fluorite-type Sn$_{2}$Pt in Fm-3m, Mn$_\text{Sn}$ defect, substituted fraction x = 1/16
functional: PBEsol
remark: doubtful
substitution energy: 0.66 eV

orthorhombic diantimony trisulfide, C$_\text{S}$ defect (2-fold site), substituted fraction x = 1/24
functional: r2SCAN
remark: doubtful: it includes the strain energy of another functional's geometry
substitution energy: 4.90 eV

ZnMgSSe in Cm, Cu$_\text{Zn}$ defect (next to 1 S and 3 Se), substituted fraction x = 1/8
functional: r2SCAN
substitution energy: 1.93 eV

Ni$_{5}$Ba$_{6}$O$_{15}$ in R32, Se$_\text{Ni}$ defect (site 2 of 3), substituted fraction x = 1/5
functional: r2SCAN
remark: doubtful
substitution energy: 0.57 eV

gamma-titanium monoaluminide, Mo$_\text{Al}$ defect, substituted fraction x = 1/16
functional: HSE06
substitution energy: 0.87 eV

La4PdAg3 in P4/mmm, Zn substituting for Pd, 1 in 4
functional: r2SCAN+SOC
remark: doubtful: it includes the strain energy of another functional's geometry
substitution energy: 0.83 eV

NiAs-type titanium monosulphide, Mg$_\text{Ti}$ defect, substituted fraction x = 1/18
functional: PET-OMat-S (machine-learned potential)
substitution energy: 1.32 eV

Cr$_{2}$Ti$_{6}$C$_{3}$N$_{5}$ in P1, P$_\text{N}$ defect (site 4 of 5), substituted fraction x = 1/10
functional: PET-OMat-S (machine-learned potential)
substitution energy: 3.37 eV

Hf1 Sn1 Te4 in P3m1, Al_Sn defect, 1 in 4
functional: rev-vdW-DF2
substitution energy: -0.68 eV

Cu2HgSiS4 in Pmn21, Te substituting for Cu, 1 in 8
functional: optB88-vdW
remark: doubtful: it includes the strain energy of another functional's geometry
substitution energy: 2.38 eV

Nb3Mo in Fm-3m, Mn substituting for Mo, 1 in 8
functional: r2SCAN
substitution energy: 0.72 eV

In$_{7}$ScN$_{8}$ in C2/m, C$_\text{N}$ defect (site 1 of 4), substituted fraction x = 1/16
functional: vdW-DF-cx
remark: doubtful: it includes the strain energy of another functional's geometry
substitution energy: 3.68 eV

WC-type tungsten mononitride, Ru$_\text{W}$ defect, substituted fraction x = 1/18
functional: r2SCAN
substitution energy: -0.18 eV

Pt$_{5}$Zr$_{3}$ in P4/mmm, Hf$_\text{Zr}$ defect (14-fold site), substituted fraction x = 1/12
functional: r2SCAN+rVV10
substitution energy: -0.11 eV

Ag$_{4}$YMg$_{8}$ in C2/m, Zn$_\text{Mg}$ defect (12-fold site), substituted fraction x = 1/16
functional: HSE06
remark: doubtful: it includes the strain energy of another functional's geometry
substitution energy: -0.08 eV

rhombohedral BaTiO3 in R3m, Pb substituting for Ti, 1 in 7
functional: WC
remark: doubtful: it includes the strain energy of another functional's geometry
substitution energy: 8.05 eV

InRhIrTi in I-4m2, Sc$_\text{Ti}$ defect, substituted fraction x = 1/8
functional: HSE06
substitution energy: -0.38 eV

Al$_{2}$Ni$_{5}$Ge in C2/m, Si$_\text{Al}$ defect, substituted fraction x = 1/8
functional: r2SCAN
substitution energy: 0.20 eV

RbLaTl2I6 in R3, Pb substituting for Tl (site 1 of 2), 1 in 6
functional: r2SCAN
substitution energy: 1.78 eV

BiMo$_{6}$Se$_{8}$ in R-3, Br$_\text{Se}$ defect (4-fold site), substituted fraction x = 1/16
functional: OFR2
remark: doubtful: it includes the strain energy of another functional's geometry
substitution energy: 0.05 eV

Al$_{2}$CuHf in P4/mmm, substitutional vanadium on the Hf site, substituted fraction x = 1/8
functional: r2SCAN+D3(BJ)
substitution energy: 0.79 eV

Hg$_{6}$CdTe$_{7}$ in Cm, As$_\text{Te}$ defect (site 6 of 7), substituted fraction x = 1/21
functional: optB88-vdW
remark: doubtful: it includes the strain energy of another functional's geometry
substitution energy: 0.88 eV

ZnMgO$_{2}$ in P3m1, In$_\text{Mg}$ defect (site 2 of 3), substituted fraction x = 1/9
functional: PET-OMat-S (machine-learned potential)
substitution energy: 3.59 eV

stannite CdCu$_{2}$SiTe$_{4}$, Zn$_\text{Cu}$ defect, substituted fraction x = 1/8
functional: LAK
remark: doubtful: it includes the strain energy of another functional's geometry
substitution energy: 0.19 eV

CoZrSi in Pnma, Ga$_\text{Si}$ defect, substituted fraction x = 1/8
functional: SevenNet-0 (machine-learned potential)
substitution energy: 1.02 eV

full-Heusler AlCo$_{2}$Mn, substitutional vanadium on the Mn site, substituted fraction x = 1/8
functional: r2SCAN
remark: doubtful
substitution energy: -0.79 eV

MnCd$_{2}$SbO$_{6}$ in C2/m, Cu$_\text{Cd}$ defect, substituted fraction x = 1/8
functional: r2SCAN+rVV10
remark: not the ground state
substitution energy: 2.25 eV

Ni$_{3}$Ta in Pm-3n, Ti$_\text{Ta}$ defect, substituted fraction x = 1/8
functional: LDA
remark: doubtful: it includes the strain energy of another functional's geometry
substitution energy: -0.08 eV

y-YPS, Ta$_\text{Y}$ defect, substituted fraction x = 1/8
functional: HSE06
substitution energy: 6.15 eV

argutite (germanium(IV) oxide), Be$_\text{Ge}$ defect, substituted fraction x = 1/8
functional: mBEEF
remark: doubtful: it includes the strain energy of another functional's geometry
substitution energy: 3.15 eV

NiPdScSi$_{3}$ in C2/m, Ag$_\text{Pd}$ defect, substituted fraction x = 1/8
functional: HSE06
remark: doubtful: it includes the strain energy of another functional's geometry
substitution energy: 1.90 eV

Ag$_{2}$K$_{3}$F$_{7}$ in Ccce, Cu$_\text{Ag}$ defect, substituted fraction x = 1/4
functional: SevenNet-0 (machine-learned potential)
substitution energy: -1.52 eV